DFT results

Compound & Symmetry & Case & Theory & Result \\
\hline
ZrVB4 & P6/mmm & 1 + 1 superlattice & DFT (r2SCAN) & density of states N(E) averaged over approximately E$_{F}$ ± 0.4 eV 0.316 states/eV per atom; unscreened plasma energy averaged over polarisation directions 5.849 eV; Drude ħω_p (ab-plane component) 6.181 eV; Drude plasma energy ħω_p along the c axis 5.120 eV; ρ × λ (directional average) 9.093 10⁻¹⁶ Ω m²; product of resistivity and electron mean free path in the ab plane 8.201 10⁻¹⁶ Ω m² \\
ZrZn & P4/mmm & - & DFT (PBEsol) & density of states N(E) averaged over approximately E$_{F}$ ± 0.2 eV 0.284 states/eV per atom \\